Simulation summary

Q: What does HSE06 give for Sc5Co4Sb (P4/mmm, #123) (FM)?
A: The theoretical band gap is 0.00 eV.

Q: What does AM05 give for Cu4AgAl5 (P4/mmm) (on the lattice of Cu4NiAl5)?
A: The theoretical band gap is 0.00 eV.

Q: What does PBEsol+DMFT give for Cr3SnN (Pm-3m)?
A: The theoretical band gap is 0.00 eV.

Task: estimate the HSE06 result for Hf2CoIn (P4/mmm, #123) (alternating spin-up and spin-down (110) planes).
Answer: theoretical band gap 0.00 eV

Task: estimate the MS0 result for Hf2S3Te (C2/m) (+2% uniaxial strain along [010]).
Answer: theoretical band gap 0.28 eV

Q: What does HSE06 give for ordered Cd0.5Hg0.5S (R3m, #160) (ε_biax = -0.75% in the (10-10) plane)?
A: The theoretical band gap is 1.07 eV.

Task: estimate the GW (G0W0@r2SCAN) result for Ag2HgZrS2Te2 (C2, #5).
Answer: theoretical band gap 1.20 eV

Q: What does GW (G0W0@HSE06) give for MgGaF5 (C2/c, #15) (-3.6% (100) biaxial strain, out-of-plane dimension fixed)?
A: The theoretical band gap is 10.95 eV.

Q: What does rev-vdW-DF2 give for copper cadmium tin sulfide (C2, #5)?
A: The theoretical band gap is 0.00 eV.
Experiment gives Cu2CdSnS4 (tetragonal, I-42m) a band gap of 1.4 eV.

Task: estimate the HSE06 result for FeGa3 (P42/mnm).
Answer: theoretical band gap 0.96 eV

Q: What does HSE06 give for ordered AgZnAl0.5Ga0.5Se3 (P1, #1)?
A: The theoretical band gap is 1.29 eV.

Q: What does HISS give for cubic perovskite barium titanate?
A: The theoretical band gap is 3.99 eV.
When it is measured, the band gap is 3.41 eV (thermal gap from high-temperature equilibrium conductivity (above 600 C), conductivity minimum vs PO2).